According to r2SCAN molecular dynamics, the recoil ejection of S from the surface of surface obtained by adding 1.3 S atoms per nm² to bare Ru(0001) (kick along the outward normal to the S atom, which has 3 S-Ru bonds to the surface and is outermost, 0.76 nm² cell at 0 K, one trajectory after a recoil of 6.482 eV) has an E_⊥(S) at t = 8.76 fs of 5.23 eV, an E_⊥(S) at t = 19.39 fs of 3.13 eV, an E_⊥(S) at t = 33.94 fs of 1.48 eV, an E_⊥(S) at t = 51.18 fs of 0.79 eV and an E_⊥(S) at t = 80.8 fs of 0.38 eV.